1. K at an Ta site in a-TaB2, mean across local environments, one per site: PBEsol on r²SCAN geometries (remark: not checked against measurements; a learned potential made the glass; only 2 sites gave a value; sites were chosen for an easy hop of the host's atom) energy barrier for hopping into an adjacent Ta vacancy 0.90 eV
2. Ta-site V in amorphous Ta50N32O18, mean across local environments, one per site: r2SCAN meta-GGA (remark: not checked against measurements; a learned potential made the glass; some hops end in hardly any well; sites were chosen for an easy hop of the host's atom) energy barrier for hopping into an adjacent Ta vacancy 0.97 eV